DFT results

crystal	method	remark	log10 of the forward rate constant in s⁻¹ (200 °C)	log10 of the forward rate constant in s⁻¹ (300 °C)	log10 of the forward rate constant in s⁻¹ (400 °C)	log10 of the backward rate constant in s⁻¹ (300 °C, per site at unit coverages)
decomposition of adsorbed CH<sub>2</sub>C(O)O to adsorbed CH<sub>2</sub> and adsorbed CO<sub>2</sub> on the Mo(111) surface	harmonic transition-state theory on optB88-vdW//rev-vdW-DF2	the same calculation in rev-vdW-DF2 missed its lab check on barriers	1.1	3.2	4.8	4.2